Calculated properties

Rh(CH3C(O)CHC(CH2)O)(C2H4)2(a) → Rh(C2H4)2(a) + CH3C(O)CHC(CH2)O(a) on rhodium (100)
functional: rev-vdW-DF2
remark: this method missed its lab check; the barrier may be too low, as DFT didn't follow the whole path; the saddle is mainly another motion than the bond's breaking
activation barrier from the adsorbed reactant: 0.51 eV

Rh(CH2CHCH2)(CO)2* scission to Rh(CH2CHCH)(CO)2* + H* on Si-terminated RhSi (011) (MnP structure type, axis convention b < a < c) precovered by 20.2 Rh nm⁻², simulation cell of 1.58 nm² in the surface plane
functional: r²SCAN+rVV10//rev-vdW-DF2
remark: the same calculation in rev-vdW-DF2 missed its lab check on clean surfaces' barriers; an adsorbed state may be short-lived; it may split as it lands; the barrier may be too high, as the path starts above the reactants' lowest state
activation barrier from the adsorbed reactant: 0.94 eV

the reaction CH2CCCCH* → CH2CCC* + CH* on Co/Si-terminated CoSi2(110)
functional: optB88-vdW//rev-vdW-DF2
remark: the same calculation in rev-vdW-DF2 missed its lab check; the surface itself rearranges
activation barrier from the adsorbed reactant: 1.17 eV

CoCl2* → CoCl* + Cl* on H-precovered Al/Co-terminated CoAl(110) (6.6 H/nm²), simulation cell of 0.91 nm² in the surface plane
functional: optB88-vdW//rev-vdW-DF2
remark: the same calculation in rev-vdW-DF2 missed its lab check on clean surfaces' barriers; the saddle is mainly another motion than the bond's breaking
activation barrier from the adsorbed reactant: 0.00 eV
reverse activation barrier from the separately adsorbed products: 0.49 eV
energy of the transition state relative to the gas-phase reactant: -2.70 eV

reaction AlH2(EtCp)* → AlH2* + (EtCp)* on Al/Ru-terminated RuAl(110)
functional: optB88-vdW//rev-vdW-DF2
remark: the same calculation in rev-vdW-DF2 missed its lab check; an adsorbate's ring lies on the surface, and has nearly left its metal; close to its periodic image, so may depend on the cell's size; the barrier may be too low, as DFT didn't follow the whole path
activation barrier from the adsorbed reactant: 1.28 eV

conversion of Ru(acac)2(CO)2* to co-adsorbed Ru(acac)(CO)2* and acac* on Ru(0001) covered beforehand with 12.6 Si per nm², 1.59 nm² cell, acac: acetylacetonate
functional: RPBE//rev-vdW-DF2
remark: the surface itself rearranges; an adsorbed state may be short-lived; the layer has a lower arrangement that the search missed; the search may have missed a lower arrangement of the layer; the path may rise further; only an estimate, as no saddle converged; the reactant is unbound in this method, so this means little
activation barrier from the adsorbed reactant: 1.76 eV

Ta(CH3)2(NH)Cl2(ads) → Ta(CH3)2Cl2(ads) + NH(ads) on ε-TaN(10-11) (N termination)
functional: rev-vdW-DF2
remark: this method missed its lab check; the barrier may be far too high, as the path may not begin at the reactant's lowest pose; only an estimate, as no saddle converged
activation barrier from the adsorbed reactant: 0.69 eV

CH3CH2I* → CH2CH2I* + H* on acac-precovered Ir(111) (3.1 acac/nm²), 1.61 nm² cell, acac: acetylacetonate
functional: r²SCAN+rVV10//rev-vdW-DF2
remark: the same calculation in rev-vdW-DF2 missed its lab check on clean surfaces' barriers; the layer has a lower arrangement that the search missed; the barrier may be too high, as the path starts above the reactants' lowest state; the layer rearranges into a higher form than its reference, and a lower one may exist; the search may have missed a lower arrangement of the layer
activation barrier from the adsorbed reactant: 1.22 eV
energy of the transition state relative to the gas-phase reactant: 0.80 eV

the reaction Hf(CH3O)(MeCp)2(CH3)* → Hf(MeCp)2(CH3)* + CH3O* on Hf/N-terminated HfN(100)
functional: rev-vdW-DF2
remark: this method missed its lab check
activation barrier from the adsorbed reactant: 0.96 eV
energy of the transition state relative to the gas-phase reactant: -1.30 eV

elementary step *SiF2N(CH3)2 → *SiFN(CH3)2 + *F on the Si/Ti-terminated (131) facet of TiSi2 (C54 structure, a < b < c)
functional: r²SCAN+rVV10//rev-vdW-DF2
remark: the same calculation in rev-vdW-DF2 missed its lab check
activation barrier from the adsorbed reactant: 0.12 eV

reaction HMe-amd* → Me-amd* + H* on Al-terminated NiAl(100), HMe-amd: N,N'-dimethylacetamidine, Me-amd: N,N'-dimethylacetamidinate
functional: RPBE//rev-vdW-DF2
activation barrier from the adsorbed reactant: 1.11 eV
energy of the transition state relative to the gas-phase reactant: -0.62 eV

the reaction Al(CH3)2(Cp)* → Al(CH3)2* + (Cp)* on Al/Cu-terminated η2-CuAl(001) (axes b < c < a)
functional: rev-vdW-DF2
remark: this method missed its lab check
activation barrier from the adsorbed reactant: 0.11 eV
energy of the transition state relative to the gas-phase reactant: -1.44 eV